DFT results

* C dangling bond (backed by three Si, a C adatom over a second-layer C) with added SH near the interface of SiO2 on the polar faces of 4H-SiC, 0.4 Å into a-SiO2 from interface 1, SiO2/4H-SiC(0001) (Si face): hybrid DFT (HSE06) (remark: one site in one model; the passivant also bonds to other atoms; the defect moves or rebonds away from this site; this method missed its lab check) isotropic C-13 hyperfine coupling of the atom with the most spin (charge state +1) 218.4 MHz
* zinc-blende GaSb (space group F-43m), Sb-on-Ga antisite defect, total magnetic moment 1 μB for q = +1 and 0 μB for q = 0: HISS (remark: such values missed their lab check) vertical emission energy if radiative (electron capture at charge +1) 0.18 eV, vertical photoionization energy (electron release from charge 0) 0.31 eV, vertical emission energy if radiative (hole capture at charge 0) 0.77 eV, vertical photoionization energy (hole release from charge +1) 0.90 eV
* ordered Ga0.125Al0.875N (space group Cm), substitutional Br on the N site, ordered alloy, 4b site with 3 Al and 1 Ga nearest neighbors at an average distance of 1.90 Å, chemical potentials set to those of the pure elements: r2SCAN with HSE06 band edges (remark: a lower state may be missing; not converged with the cell's size; not checked against measurements) formation energy with Fermi level in mid gap 4.96 eV, most stable charge with Fermi level in mid gap 2 e
* Au substituting for Ni in amorphous Ni60Nb40, mean value over the sites sampled: DFT (r2SCAN) (remark: not checked against measurements; a learned potential made the glass; only 2 sites gave a value; sites were chosen for an easy hop of the host's atom) binding energy to a neighbouring Ni vacancy (positive if they attract) 0.29 eV, barrier to hop into a neighbouring Ni vacancy 0.21 eV
* the aqueous cleavage of the Sn-O bond of Sn(CH3)2(OH)-OSn(OH)2CH3 (a cluster model of a tin-oxo resist) by HF2⁻, 3 further explicit waters, etchant at 1 mol/L, a path on which the metal first binds the new group: r2SCAN-D4/SMD//B3LYP-D4 (remark: this method missed its lab check; the metal has fewer neighbors than in many solids, so may react far more easily than its film; the metal may hold too few waters; ωB97M-V's barriers on metals are below measured ones; forms with a further bridge, which can be much lower, were left out) Gibbs energy barrier at 25 °C (largest rise from the reactants or any minimum reached first) 37.9 kJ/mol, log10 of the Eyring rate per bond in s⁻¹ (25 °C, 1 mol/L of etchant) 6.2
* interstitial oxygen in the Σ5 (210)[001] symmetrical tilt grain boundary of face-centred cubic Cu, 0.14 nm² of GB area per O atom, stretched perpendicular to the GB plane at 0 K, in-plane lattice parameters fixed, bicrystal of 30 sites, 3.6 Å minimum width, GBs 12 Å apart, strain measured from the undoped bicrystal length, tension taken as positive: RPBE (remark: a rearranged structure's, as it has already given way in part) normal stress (at 18% strain) 7.4 GPa, normal stress (at 21% strain) 7.0 GPa, normal stress (at 24% strain) 8.8 GPa
* ZrCl4 adsorbed on the clean α-Al2O3(1-102) surface, 0.82 intact molecules per nm²: r2SCAN+rVV10 deformation energy of the surface 1.79 eV, deformation energy of the adsorbate 2.14 eV, interaction energy of the deformed adsorbate and surface -7.58 eV, nonlocal dispersion term of the adsorption energy -0.61 eV, zero-point energy change on adsorption 0.05 eV, highest harmonic wavenumber of the adsorbate 395 cm-1
* Sc at the coincidence interface of Mo(001) with TiN(001), one solute atom per 0.79 nm², matched at 8:9 surface cells, rotated by 45°, TiN strained by -0.7% and -0.7%: DFT-PBEsol (remark: the same calculation in r2SCAN missed its lab check; an idealized interface, with no sites tried inside the TiN) Rice-Wang change in the work of separation per solute atom (negative if embrittling) (solute on the TiN fracture surface) 3.04 eV
* AbbA AcB-stacked antiparallel heterobilayer of CdCl2 on GaSe, stacking sequence read from the bottom up, capital letters denote anions, lattice-matched by strain: optB86b-vdW (remark: not checked against measurements) electrostatic potential step (vacuum above minus below) 15.4 mV
* one additional O atom incorporated in an amorphous MoN matrix, average over simulation cells, without tunneling correction: PBEsol + harmonic transition-state theory on rescaled r2SCAN geometries and vibrations (remark: not checked against measurements; a most stable site has a host atom moved to another place, and a lower one may have been missed; an unconverged hop may be higher; mostly host atoms move at a saddle, so the prefactor is poor; leaves out a cell with no converged saddle; for H in metallic glasses such barriers are mostly above the measured ones; a learned potential made the glass; may be off by several orders of magnitude) log10 of the diffusivity in m²/s (25 °C) -48.2, log10 of the diffusivity in m²/s (100 °C) -39.8
* amorphous Ga-Zn mixed oxide with a molar Ga-to-Zn ratio of 1:1, O atom (bonded to 2 Ga and 2 Zn; 2.99 Å from the defect) at interstitial H (charge +1; as a hydroxyl; nearest metals Zn at 2.2 Å, Zn at 2.5 Å, Ga at 2.7 Å, Zn at 2.7 Å and Ga at 2.8 Å): LAK on r2SCAN geometries (remark: such values missed their lab check; a learned potential made the glass; includes a lasting rearrangement of the glass; the sign means little, as η is near 1) quadrupole coupling C_Q of ¹⁷O -2.77 MHz
* Re (space group P6_3/mmc), substrate-free layer, 3.11 nm thick, parallel to the (10-10) plane, 26 atomic layers, both surfaces Re-terminated and cleaved 0.80 Å above the next layer, T = 300 K, transport along [1-210]: PBEsol on rescaled r2SCAN geometries (remark: not checked against measurements) ballistic conductance per width (Fermi level shifted by -0.2 eV) 43.9 G₀/nm, ballistic conductance per width (Fermi level shifted by -0.1 eV) 40.4 G₀/nm, ballistic conductance per width (Fermi level shifted by +0.1 eV) 41.1 G₀/nm, ballistic conductance per width (Fermi level shifted by +0.2 eV) 41.0 G₀/nm
* hydrogen interstitial (H_i) in a-In-Sn-Zn-O with In:Sn:Zn = 1:1:1, 150-atom model no. 6, EF = E_CBM, chemical potential from ½H2: DFT (r2SCAN) (remark: a learned potential made the glass; not checked against measurements) formation energy at the most stable site (charge +1) -1.47 eV, formation energy at the most stable site (charge -1, counting only the hydride at -1) 1.40 eV
* antipolar orthorhombic (Pbca) Hf0.5Zr0.5O2 with Ge on 3.12% of the cation sites and Ti on 3.12% of the cation sites, stress-free, one quasi-random Hf15Zr15GeTiO64 cell: DFT (r2SCAN) (remark: not checked against measurements) energy relative to the polar Pca21 phase 2.9 meV per formula unit
* a free-standing (100) film of 6 cation layers cut from polar orthorhombic (Pca21) Hf0.5Zr0.5O2, polar axis c, Hf and Zr in alternate planes, 1×2 cell, bare, doped with 2 Lu for Hf and 1 O vacancy per 51 Å² cell, dopants in the outermost cation layer at the face with the lower vacuum level before doping: r2SCAN on r2SCAN+rVV10 geometries (remark: the same calculation in r2SCAN+rVV10 missed its lab check; the doped film is only metastable; includes a rearrangement of a face with the dopants in the middle) segregation energy from the film's middle (negative if favorable) -0.281 eV per Lu
* reaction Hf(N(CH3)2)3* → Hf(N(CH3)2)2* + N(CH3)2* on Si-terminated HfSi(210) (axes b < c < a): rev-vdW-DF2 (remark: this method puts whole depositions too far uphill) reaction energy (each species adsorbed separately) 0.84 eV
* (110) surface of molybdenum, initially bare, with 7.2 hydrogen atoms added per square nanometer, recoil ejection of Mo from the surface, surface-normal outward recoil, Er = 8.211 eV, Mo with 10 Mo-Mo / 2 Mo-H bonds to the surface, 1.11 Å below the topmost atom, lateral cell 0.84 nm², 0 K, one trajectory: r2SCAN molecular dynamics gain in potential energy (at 13.99 fs) 0.99 eV, gain in potential energy (at 27.19 fs) 2.12 eV, gain in potential energy (at 42.59 fs) 3.28 eV, gain in potential energy (at 60.19 fs) 4.54 eV, gain in potential energy (at 79.99 fs) 5.69 eV, gain in potential energy (at 106.39 fs) 6.69 eV
* amorphous In-Zn oxide (In:Zn = 2:1), O atom (bonded to 2 In and 2 Zn at 2.00 to 2.23 Å), defect-free, quenched sample 3: HSE06 on r2SCAN geometries (remark: such values missed their lab check; a learned potential made the glass; the sign means little, as η is near 1) quadrupole coupling C_Q of ¹⁷O -1.29 MHz
* wurtzite CuBr, 180° domain wall, (11-20) wall plane, armchair-oriented inversion boundary: r2SCAN+rVV10 (remark: not checked against measurements; the functionals may have ended in unlike forms of the wall; a lower form on the path isn't counted) wall energy -19 mJ/m²
* amorphous In-Ga-Zn-O (In:Ga:Zn = 10:1:1), O atom (bonded to 3 In; 3.27 Å from the defect) at an O vacancy (charge +2; the missing O was bonded to 2 In and 2 Zn; nearest metals Zn at 2.2 Å, In at 2.3 Å, In at 2.5 Å, Zn at 2.5 Å and In at 3.4 Å): LAK on r2SCAN geometries (remark: such values missed their lab check; a learned potential made the glass) quadrupole coupling C_Q of ¹⁷O 4.29 MHz
* BN (space group F-43m), Be on B's site next to a vacancy of N, charge +1, spin 1/2, about C3v symmetry, nucleus: B with 3 N at 1.49 Å, with the most spin, mean of 3 alike: hybrid DFT (HSE06) (remark: in a test radical the isotropic part was over 25% off the all-electron value) principal ¹¹B hyperfine value (smallest in size) 3.61 MHz, principal ¹¹B hyperfine value (middle in size) 3.73 MHz, principal ¹¹B hyperfine value (largest in size) 36.8 MHz, core-polarization part of the isotropic ¹¹B hyperfine coupling -13.4 MHz
* a-InGaZnO4 (6.9 OH/nm²), C atom (bonded to H, 2 C and Pt) of intact adsorbed Pt(MeCp)Me3, θ = 0.86 nm⁻²: r2SCAN ΔSCF on r2SCAN+rVV10 geometries (remark: its lab check passed, but had no case like this; one small patch, and a learned potential made the glass; the surface is metastable, as it has a lower form; partly dissociated, with a bond stretched by over 18%; a bond of the surface opens) core-level C 1s binding energy (from the vacuum level of the adsorbate-free surface, calibrated to one measured line) 288.63 eV
* BaF2(111), reaction BaI2* → Ba vacancy + BaI2(g) at a top Ba atom (originally bonded to 7 F), 1.48 nm² cell: HSE06-D3(BJ)//r2SCAN+rVV10 (remark: not checked against measurements; a state may be metastable) desorption energy of the etch product 6.07 eV
* hexagonal La2O3 (space group P-3m1), C on O's site, net spin 1 μB at charge +3 and 2 μB at charge +2, in a metastable form at charge +2: HISS (remark: one charge is never the lowest (negative U); a lower electronic state was found; the carrier changes its orbital on the way; from an extrapolated curve; such barriers missed their lab check, and real ones can be far lower) classical capture barrier from the configuration-coordinate curves (electron capture at charge +3) 0.00 eV